crystal  space group  case  theory  E<sub>vac</sub> − E<sub>F</sub> [eV]
Sc<sub>3</sub>TaRu<sub>4</sub>  I4/mmm  (102) face  DFT (r2SCAN)  3.5
SrPtIn  Pnma  (210) face  DFT (r2SCAN)  3.2
ThAu<sub>2</sub>Al<sub>2</sub>  P4/nmm  (112) face  DFT (r2SCAN)  4.0
Y<sub>3</sub>Si<sub>4</sub>  Immm  (001) face  DFT (r2SCAN)  2.6
pentaniobium trisilicide  I4/mcm  (411) face  DFT (r2SCAN)  4.0
LiMgPt<sub>2</sub>Al<sub>2</sub>  P-3m1  (10-12) face  DFT (r2SCAN)  4.1
Sc5Zr4N10  C2/m  (010) surface  DFT (r2SCAN)  2.8
NiPt<sub>4</sub>  I4/m  (100) face  DFT (r2SCAN)  5.2